Calculated properties

DFT-PBEsol run on Ta-Nb-Sn compound TaNbSn4 (I4/mcm), As_Sn defect, 1 of 16 replaced finished: substitutional energy = -0.2 eV
DFT-HSE06 run on omega-phase titanium, Pd_Ti defect (11-fold site), 1 of 36 replaced finished: substitutional energy = -0.5 eV